First-principles data

## Si-O acid hydrolysis of Si(NH$_2$)$_3$-OSiH$_3$ (SiON cluster model) by H$_3$O⁺(aq), 3 further explicit waters, etchant at 1 mol/L, an alternative to the lowest path found, associative path
ωB97M-V/C-PCM//B3LYP-D4 results
remark: this method missed its lab check
Gibbs free energy barrier at 25 °C (largest rise from the reactants or any preceding minimum): 110.7 kJ mol⁻¹

## Ge–Si bond-breaking step for Ge(OSiH$_3$)$_3$-SiH$_3$ + HF$_2$⁻ in aqueous solution (cluster model of the SiGe underlying the native oxide), 3 further explicit waters, etchant at 1 mol/L, an alternative to the lowest path found, associative path
LC-ωPBE-D3(BJ)/SMD//B3LYP-D4 results
remark: this method missed its lab check; ωB97M-V's barriers for Ge and SiGe are far above those from measured etch rates
Gibbs free energy barrier at 25 °C (largest rise from the reactants or any preceding minimum): 188.1 kJ mol⁻¹

## the aqueous cleavage of the Si-N bond of Si(OH)3-NHBH2 (a cluster model of SiBN) by H3PO4, 3 further explicit waters, etchant at 1 mol/L, direct path with no adduct
PBE0-D3(BJ)/SMD//B3LYP-D4 results
remark: this method missed its lab check; ωB97M-V's Si-N barriers are far below those from measured etch rates
Gibbs free energy barrier at 25 °C (largest rise from the reactants or any preceding minimum): 101.9 kJ mol⁻¹
log10(k$_{Eyring}$/s⁻¹) per bond at 25 °C with 1 mol/L etchant: -5.1

## aqueous acid attack by H$_3$O⁺ on cluster-modeled SiO$_2$ (Si(OH)$_3$-OSiF$_3$) with hydrolytic Si-O bond rupture, 3 further explicit waters, etchant at 1 mol/L, associative path
r²SCAN-D4/SMD//B3LYP-D4 results
remark: this method missed its lab check; probably too high, as the hydronium must stay beside the bond
Gibbs free energy barrier at 25 °C (largest rise from the reactants or any preceding minimum): 75.1 kJ mol⁻¹
log10(k$_{Eyring}$/s⁻¹) per bond at 25 °C with 1 mol/L etchant: -0.4